formula & space group & system & functional & remark & quadrupole coupling eQVzz/h of ¹⁷O [MHz] & field-gradient asymmetry η \\
\hline
monoclinic HfO2 & P21/c & S–Ti complex (S(O)–Ti(Hf)), charge -2, spin 1, on the O site with 3 Hf at a mean 2.08 Å, about C1 symmetry, nucleus: O with 3 Hf at 2.10 to 2.19 Å and 1 Ti at 2.28 Å, 2.28 Å from the atom with the most spin & hybrid DFT (HSE06) & the sign means little, as η is near 1 & -0.57 & 0.95 \\